We ran r2SCAN on fergusonite LaNbO4 (C2/c) and found that its lowest ω_opt(Γ) (< 0 if imaginary) is 92.34 cm-1, its ε_∞ (isotropic average) is 4.412 and its polarization-averaged long-wavelength refractive index is 2.101. Measurements on LaNbO4 (C2/c) find a refractive index of 2.187 (fergusonite, single crystal, greatest principal value). When MgHf2C (P6_3/mmc) is calculated with r2SCAN-L, the enthalpy of formation is -0.54 eV atom⁻¹.